| compound | space group | case | theory | remark | result |
|---|---|---|---|---|---|
| LiScS2 | P63mc | - | r2SCAN+rVV10 | - | crystal density 2.49 g/cm^3; energy relative to the most stable decomposition products 44 meV/atom; E_coh per atom 4.99 eV per atom |
| ZrTiRu₄Sn₂ | P4/mmm | temperature: 300 | r2SCAN | - | four-phonon (4ph) share of scattering among the phonons responsible for heat transport at room temperature from the Peierls–Boltzmann equation in r2SCAN 6.0 %; phonon mean free path at 50% cumulative lattice thermal conductivity at room temperature (BTE, r2SCAN) 37.6 nm |
| Mg(C₂H₃O₂)₂·2H₂O | C2/c | - | r2SCAN+rVV10 | - | net spin moment 0.00 Bohr magnetons per atom |
| AlNbO3 | Pca21 | - | r2SCAN, quasi-harmonic to first order | - | r2SCAN Grüneisen parameter γ at room temperature 0.50; thermal pressure coefficient αK_T at room temperature calculated with r²SCAN 1.29 MPa/K |
| PtAu₃H | R3m | - | G₀W₀@r2SCAN | - | G0W0 quasiparticle lifetime of electrons 2 eV above the Fermi level 14.7 fs; G0W0 electron inelastic mean free path at 2 eV 17.3 nm; G0W0 electron inelastic mean free path at 5 eV 3.5 nm; G0W0 hole lifetime at 2 eV 12.5 fs; hot-hole inelastic mean free path λ_h at 2 eV from one-shot GW 3.5 nm |
| Ga2OF4 | P-1 | - | r2SCAN | - | ΔH_f -2.67 eV per atom |
| HfSnS₃(041) surface | Cmc2₁ | - | r2SCAN+rVV10 | - | specific surface energy 0.42 J/m^2 |
| AlGe | Pbca | temperature: 300 | Boltzmann equation in PET-MAD, on a structure that the potential relaxed and DFT didn't | - | average phonon thermal conductivity at room temperature from Boltzmann transport with an ML potential 6.62 W/(m·K); largest principal value of the lattice thermal conductivity tensor at room temperature (machine learning interatomic potential, phonon BTE) 7.37 W/(m·K); lattice contribution to the thermal conductivity at room temperature, minimized over direction (Boltzmann equation, ML interatomic potential) 5.43 W/(m·K); lattice thermal conductivity anisotropy ratio κ_max/κ_min at room temperature (BTE, machine-learned potential) 1.36; average lattice thermal conductivity without isotope scattering at room temperature from the Boltzmann transport equation with a machine-learned interatomic potential 6.75 W/(m·K); average phonon broadening relative to mode frequency at room temperature from the BTE with a machine-learning force field 1.73 % |
| Sb₈O₈BrCl₃F₄ | P1 | - | r2SCAN+rVV10 with the gap of HSE06, with independent particles | - | thin-film extinction coefficient (k) at λ = 193 nm 1.17; film n at 193 nm 2.25 |
| Sc₄Si₇ | P6̄m2 | - | r2SCAN | - | ΔH_f -0.57 eV per atom |
| CrVO2(OH)2 | C2/m | - | r2SCAN+rVV10 | - | ΔH_f -2.02 eV per atom |
| ThMo₆Se₈(213̄1) surface | R3̄ | - | r2SCAN+rVV10 | perhaps lowered by a distortion | specific surface energy 0.99 J/m^2 |